First-principles data

At the DFT (LDA) level, Ge₂Ga₂Te₅ (P-3m1) (remark: without LO-TO splitting) shows a top optical phonon of 185 cm-1.